First-principles data

Task: estimate the HSE06 hybrid DFT result for a thin film exposing the (100) face of intermetallic Au2Ag12In5 (thickness ≈ 13 Å, indices referred to the ordered cell, Al substituted for the outermost In).
Answer: vacuum work function 4.30 eV

Q: What does HSE06 hybrid DFT give for the (010) surface plane of zirconium cobalt silicide (ZrCoSi) (Pnma) (t_film = 3.8 Å)?
A: The vacuum work function is 4.03 eV.

Task: estimate the r2SCAN-L result for intermetallic Au2AgSn4 (10-11) (R-3m) (t_film = 11.6 Å).
Answer: vacuum work function 4.17 eV

Q: What does r2SCAN meta-GGA give for intermetallic Bi2Pd (110) (Fm-3m) (t_film = 11.9 Å)?
A: The vacuum work function is 4.20 eV.

Task: estimate the DFT (PBEsol) result for a thin film exposing the (110) face of intermetallic ScZrPtPd (thickness ~9 Å, Ag replacing the outermost Pd atoms).
Answer: vacuum work function 3.78 eV

Q: What does HISS give for intermetallic W4Mn (100) (I4/m) (t_film = 10.3 Å)?
A: The vacuum work function is 4.09 eV.

Q: What does HISS give for neutral antisite Se on the Ag sublattice in a sheet of AgO3Se (cell size N_atoms = 20) (remark: doubtful)?
A: The vacuum work function is 6.34 eV.

Q: What does HISS give for intermetallic Sc4PdCu2Ga (10-10) (R-3m) (t_film = 5.3 Å)?
A: The vacuum work function is 3.41 eV.

Q: What does HSE06 hybrid DFT give for intermetallic Sc5RhIn4 (101) (P4/mmm) (t_film = 12.5 Å) (remark: doubtful)?
A: The vacuum work function is 3.36 eV.

Task: estimate the DFT-LDA result for the (010) surface of Rh6NiAl5 (Cmmm) (18.8 Å film).
Answer: vacuum work function 4.96 eV

Task: estimate the r2SCAN+SOC result for intermetallic NbW3Mo8 (010) (Cmmm) (t_film = 4.7 Å).
Answer: vacuum work function 3.99 eV

Task: estimate the DFT (PBEsol) result for the (11-20) surface of Hf2TaC2N (P3m1) (8.0 Å film).
Answer: vacuum work function 3.46 eV

Q: What does r2SCAN+SOC give for a sheet of Hf3TiBi4 (Pmmn) (1 layer)?
A: The vacuum work function is 4.43 eV.

Task: estimate the r2SCAN meta-GGA result for the (10-11) surface of Ta2Nb5 (R-3m) (7.9 Å film).
Answer: vacuum work function 3.79 eV

Task: estimate the HSE06 hybrid DFT result for intermetallic Zr4ZnIn (110) (C2/m) (t_film = 7.2 Å).
Answer: vacuum work function 3.87 eV

Q: What does HSE06 hybrid DFT give for intermetallic Ni2AgIn2 (10-10) (P-3m1) (t_film = 11.2 Å)?
A: The vacuum work function is 4.18 eV.